1. As₂Sb₂Se₃Te₃ (space group #8): LDA energy of formation -0.06 eV per atom
2. chalcopyrite CuGaS₂ (space group #122), (1 1 0) surface plane, 3.8 Å film: PBE mean distance to the nearest neighbour 2.247 Å, distance between the film's outermost nuclei 2.660 Å, shortest distance between two atoms 2.229 Å
3. Si₄Sn₃Ge (space group #6): PBE energy of formation 0.15 eV per atom
4. InN (space group #216), (1 1 0) surface plane, 3.6 Å film: LDA (remark: doubtful: it includes the strain energy of another functional's geometry) surface energy 1.28 J/m²
5. Sn5Ge3Si2 (space group Cm): LDA density of states within about 0.4 eV of the Fermi level 0.095 states/eV per atom
6. Mg₂Zn₃O₅ (space group #12), (1 0 0) surface plane, 10.2 Å film: PBE calculated smallest direct gap 1.616 eV [measured: Zn0.6Mg0.4O (alloy, wurtzite, P63mc): optical gap = 4.35 eV (film, 298 K, direct-gap plot, excitonic edge, barrier layer, optical transmittance)]
7. In₂AlP₃ (space group #44), (0 1 0) surface plane, 18.2 Å film: PET-OMAD-S (machine-learned potential) surface energy 0.73 J/m²
8. InAlPAs (space group #160), S replacing P (next to 1 Al and 3 In), 1 in 8: LDA (remark: doubtful) calculated widest gap near the Fermi level 0.445 eV
9. Fe₂Co (space group #69), (1 0 0) surface plane, 5.6 Å film: PBEsol work function 4.16 eV
10. Fe₂As (space group #129), Mn replacing Fe (12-fold site), 1 in 16: MACE-MPA-0 (machine-learned potential) substitution energy -0.16 eV
11. anatase-type SnO₂ (space group #141), (1 1 0) surface plane, 7.1 Å film: rigid-ion Morse (force field) surface energy 2.36 J/m²
12. SrZrO₃ (space group #62): PBEsol lattice constant a 5.821 Å, lattice constant b 8.172 Å, lattice constant c 5.766 Å, density 5.493 g/cm³, mean distance to the nearest neighbour 2.176 Å, shortest distance between two atoms 2.094 Å [measured: a = 4.1 Å (perovskite, on the paper's own axes), density = 5.45 g/cm³]